Computed values

Calculations on the vacancy-H pair (V_C–H_i) in C (carbon) (Fd-3m) (charge -2, spin 1/2, about Cs symmetry, nucleus: H with 1 C at 1.10 Å, part of the defect, 1.96 Å from the atom with the most spin) with HSE06 yield a ¹H A-tensor principal component of least magnitude of 5.09 MHz, a median-magnitude eigenvalue of A(¹H) of 10.8 MHz and a largest-magnitude principal value of the ¹H hyperfine tensor of -13.7 MHz.
With HSE06, we obtain for a vacancy of Ga next to interstitial H in beta-Ga2O3 (C2/m) (charge -1, spin 1/2, on the Ga site with 4 O at a mean 1.84 Å, about Cs symmetry, nucleus: H with 1 O at 0.97 Å, part of the defect, 6.45 Å from the atom with the most spin) a ¹H A-tensor principal component of least magnitude of -0.20 MHz, a median-magnitude eigenvalue of A(¹H) of -0.43 MHz and a largest-magnitude principal value of the ¹H hyperfine tensor of 0.65 MHz.
With HSE06, we obtain for interstitial H next to interstitial O in α-Al2O3 (R-3c) (charge 0, spin 1/2, about C1 symmetry, nucleus: H with 1 O at 1.00 Å, part of the defect, 2.29 Å from the atom with the most spin) (remark: this charge is never the stable one) a ¹H A-tensor principal component of least magnitude of 16.5 MHz, a median-magnitude eigenvalue of A(¹H) of -27.9 MHz and a largest-magnitude principal value of the ¹H hyperfine tensor of -50.8 MHz.
Calculations on Sn on Si's site next to interstitial H in diamond cubic Si (Fd-3m) (charge 0, spin 1/2, about C3v symmetry, nucleus: H with 1 Si at 1.56 Å, part of the defect, 4.39 Å from the atom with the most spin) with HSE06 (remark: this charge is never the stable one; sensitive to the k-mesh; rough, as it's sensitive to the k-mesh) yield a ¹H A-tensor principal component of least magnitude of 165 MHz, a median-magnitude eigenvalue of A(¹H) of 165 MHz and a largest-magnitude principal value of the ¹H hyperfine tensor of 166 MHz.